Simulation summary

hybrid DFT (HSE06) run on ordered InP0.6Sb0.4 (space group C2), neutral vacancy on the indium sublattice (site 2 of 3), supercell size: 30 atoms, reference: pure elements (remark: doubtful: it includes the strain energy of another functional's geometry) finished: formation enthalpy = 3.79 eV
hybrid DFT (HSE06) run on La2Rh3Ge (space group P63/mmc), neutral vacancy on the rhodium sublattice, supercell size: 36 atoms, reference: pure elements (remark: doubtful: it includes the strain energy of another functional's geometry) finished: formation enthalpy = 2.20 eV
DFT (LDA) run on Zr4AgZn (space group P4/mmm), neutral Zn-on-Ag antisite, 24-atom cell, from the pure elements (remark: doubtful: it includes the strain energy of another functional's geometry) finished: formation enthalpy = 0.13 eV
MACE-MPA-0 (machine-learned potential) run on Fe3Co3PdNi9 (space group Pm), neutral iron on the nickel site (site 6 of 9), supercell size: 32 atoms, reference: pure elements finished: formation enthalpy = 0.15 eV
DFT (PBEsol) run on MgScS2 (space group R-3m), neutral S interstitial, 28-atom cell, from the pure elements finished: formation enthalpy = 2.00 eV
DFT (LDA) run on V8Zn (space group I4/mmm), neutral V vacancy (next to 13 V and 1 Zn), 27-atom cell, Zn-rich (remark: doubtful: it includes the strain energy of another functional's geometry) finished: formation enthalpy = 3.11 eV
r²SCAN+D3(BJ) run on InGa7Se4S4 (space group Pm), neutral Se vacancy (site 2 of 4), 32-atom cell, from the pure elements finished: formation enthalpy = 3.20 eV
r²SCAN+SOC run on Sc4InN3 (space group P63/mmc), neutral scandium on the indium site, supercell size: 48 atoms, reference: pure elements (remark: doubtful: it includes the strain energy of another functional's geometry) finished: formation enthalpy = 1.69 eV
DFT (PBEsol) run on Zr6IrSb2 (space group P31m), neutral zirconium self-interstitial, supercell size: 27 atoms, reference: pure elements finished: formation enthalpy = 4.75 eV
DFT (r2SCAN) run on In6AlSb7 (space group P1), neutral In vacancy (site 4 of 6), 28-atom cell, from the pure elements (remark: doubtful) finished: formation enthalpy = 2.81 eV
DFT (r2SCAN) run on La2NiCdSb4 (space group P-4m2), neutral nickel on the cadmium site, supercell size: 32 atoms, reference: pure elements finished: formation enthalpy = 0.03 eV
DFT (r2SCAN) run on YRh2As2 (space group P4/nmm), neutral vacancy on the yttrium sublattice, supercell size: 30 atoms, reference: pure elements finished: formation enthalpy = 4.04 eV